Q: What does HSE06 hybrid DFT give for V_O with added H near the a-HfO2/a-In3GaZn2O8 interface (0.5 angstroms inside the In3GaZn2O8 (amorphous) from interface 1) (remark: one site in one model; a metastable level; the passivant doesn't stay bonded at the defect; this method missed its lab check)?
A: The (+3/+2) charge transition level above the VBM of amorphous In3GaZn2O8 is 2.24 eV and the (+2/+1) charge transition level above the VBM of amorphous In3GaZn2O8 is 1.02 eV.

Task: estimate the HISS result for an O vacancy with added NH near the interface of amorphous Al2O3 on amorphous In3GaZn2O8 (0.4 Å into the amorphous In3GaZn2O8 from interface 1) (remark: one site in one model; includes a wider rearrangement of the stack; the same calculation in HSE06 missed its lab check).
Answer: (+3/0) charge transition level above the VBM of amorphous In3GaZn2O8 2.14 eV